Calculated properties

formula; symmetry; case; functional; remark; result
orthorhombic PtV5; Cmmm; -; HSE06; -; density of states within about 0.4 eV of the Fermi level 0.518 states/eV per atom
tetragonal Ga2Au6CaBa; P4mm; 2/2 SL; AM05; doubtful: it includes the strain energy of another functional's geometry; formation energy -0.45 eV per atom